DFT results

| compound | space group | method | E<sub>f</sub> [eV/atom] |
|---|---|---|---|
| rhombohedral AlGaAsP | R3m | r²SCAN | -0.6 |